Calculated properties

[r2SCAN+rVV10] RhV2S6 (space group C2/m): ΔH_f = -0.77 eV atom⁻¹
[r2SCAN] EuNi2P4 (space group Fddd, #70): stiffness coefficient c44 = 50.6 GPa, stiffness coefficient c55 = 66.8 GPa, stiffness coefficient c66 = 42.9 GPa